Computed values

Formula	Space group	System	Functional	Remark	Work function Φ [eV]
Ge2HfNi2	I4/mmm, No. 139	(100) slab, film thickness 7.6 Å	TASK	doubtful	4.39